Calculated properties

antimonene on HgI2 | r2SCAN+rVV10 | interlayer binding energy per unit area 9.58 meV/Å² | interface spacing 3.717 angstrom | dipole-induced potential step at the interface -0.103 eV
cubic Nb3Ge(111)/cubic Ir(111) junction | r2SCAN+rVV10 | work of separation 4.80 J/m² | shortest distance across the interface 2.55 angstrom | contact potential difference Φ(film) − Φ(substrate) -1.96 eV
cubic MgSe(100)/rhombohedral LaAlO3(01-12) junction | r2SCAN+rVV10 | shortest distance across the interface 1.95 angstrom
Cu(001) on TaN(110) (rock salt structure) | r2SCAN+rVV10 | equilibrium interface separation deq 2.01 angstrom
Pt3Nb/a-Al2O3 interface | r2SCAN (remark: a learned potential made the glass) | Φm of the separated electrode 4.679 eV | unrelaxed W_sep 1.799 J/m²
orthorhombic Si2N2O(110)/cubic HfN(100) junction | r2SCAN+rVV10 (remark: an idealized interface; this method failed its lab check) | frozen-ion inverse interfacial capacitance 0.2 m²/F | ΔEOT (frozen ions) 0.1 angstrom
Al0.5Ga0.5N/Al0.0625Ga0.9375N on GaN(10−10) | HSE06+SOC | barrier height for electrons going from the first layer to the second layer -0.440 eV | calculated energy gap of the first layer 3.979 eV | calculated energy gap of the second layer 3.323 eV
Os(0001)–1L α-In2Se3 (tetrahedral In down) interface | r2SCAN+rVV10 with HSE06 band edges (remark: the sheet didn't stay whole; this method failed a lab check: a barrier's change between two contacts, against spectra) | Ec − EF at the interface 0.008 eV | EF − Ev at the interface 1.53 eV
hexagonal TaSi2(10-10)/tetragonal CuGaSe2(110) junction | r2SCAN+rVV10 (remark: this method failed a lab check: work of separation) | work of separation 1.58 J/m²
Fm-3m SrF2(110) on Pnma SrRuO3(100) | r2SCAN+rVV10 (remark: an idealized interface; this method failed its lab check) | inverse interface capacitance with both electronic and lattice screening -0.7 m²/F | additional equivalent oxide thickness (EOT) including ionic relaxation -0.2 angstrom
In2AsP(110)–VPd2 interface | r2SCAN with HSE06 band edges (remark: this method failed its lab check) | Ec − EF at the interface -0.04 eV | EF − Ev at the interface 0.79 eV
P-3m1 MgCl2(0001) on F-43m ZnSe(110) | r2SCAN+rVV10 | work of separation 0.15 J/m² | shortest distance across the interface 3.42 angstrom | interfacial dipole shift -0.06 eV